DFT results

Au2BaSiS3Se [C2] (C2 order with 50% unlike pairs) was studied in r²SCAN, where its electron effective mass m* equals 0.32 mₑ.

Al4Fe5Si [P4/mmm] was studied in PBEsol+DMFT, where its max. long-lived d moment (PM state) equals 0.554 Bohr magnetons, its largest instantaneous d-shell magnetic moment equals 1.713 Bohr magnetons and its effective mass enhancement equals 1.611.